DFT results

γ-gallium selenide | PET-OMAD-S+D3(BJ) (machine-learned potential) | Hill shear modulus: 23.09 GPa | Young's modulus (Voigt–Reuss–Hill average): 57.82 GPa | C11: 97.79 GPa | C12: 29.78 GPa | C13: 14.84 GPa | C33: 54.29 GPa
MoSi2C3 (P3m1), +1.5% biaxial strain in the (0001) plane | DFT-PBEsol | ε⊥ (normal to the (0001) plane): -0.691 %
TiO2(B) (C2/m), +3.6% uniaxial strain along [010], other dimensions held | DFT-PBEsol (remark: doubtful) | average electron effective mass: 2.48 m₀; vs measured: unstrained TiO2 (anatase, I41/amd): electron mass = 1 m_e (approximate)
RuAl (ruthenium aluminide) (Pm-3m), on the lattice of NiAl | DFT-PBEsol | bulk modulus K: 354 GPa; vs measured: unstrained RuAl (Pm-3m): bulk modulus = 208 GPa